Formula & Space group & Method & Result \\
\hline
TiTaC & R3̄m & r2SCAN & density ρ 9.88 g/cm³; E_hull (compound itself excluded from the hull) 27 meV per atom; atomisation energy per atom 7.46 eV atom⁻¹; electronic density of states at the Fermi level N(E_F) 0.55 per eV per atom \\
InCr₆Te₈ & P3̄m1 & r2SCAN & density ρ 6.27 g/cm³; E_hull (compound itself excluded from the hull) 53 meV per atom; atomisation energy per atom 3.15 eV atom⁻¹; electronic density of states at the Fermi level N(E_F) 0.30 per eV per atom \\
AlZr₃GeSiSe₃ & Pmn2₁ & r2SCAN & density ρ 6.16 g/cm³; E_hull (compound itself excluded from the hull) 17 meV per atom; atomisation energy per atom 5.24 eV atom⁻¹; electronic density of states at the Fermi level N(E_F) 0.20 per eV per atom \\
HfTa₂B₂C₂ & P6̄m2 & r2SCAN & density ρ 13.14 g/cm³; E_hull (compound itself excluded from the hull) 30 meV per atom; atomisation energy per atom 7.95 eV atom⁻¹; electronic density of states at the Fermi level N(E_F) 0.18 per eV per atom \\
FrRbS & P6₃/mmc & rev-vdW-DF2 & density ρ 5.23 g/cm³; E_hull (compound itself excluded from the hull) 51 meV per atom \\
GeWO₅ & P2/c & r2SCAN+U+rVV10 & density ρ 6.67 g/cm³ \\
TiCoGe & Pnma & r2SCAN & density ρ 7.25 g/cm³; E_hull (compound itself excluded from the hull) 8 meV per atom; atomisation energy per atom 5.00 eV atom⁻¹; electronic density of states at the Fermi level N(E_F) 0.49 per eV per atom \\
Li₄BaSrCaSi₂N₆ & C2 & r2SCAN & density ρ 3.95 g/cm³; E_hull (compound itself excluded from the hull) 11 meV per atom; atomisation energy per atom 4.42 eV atom⁻¹ \\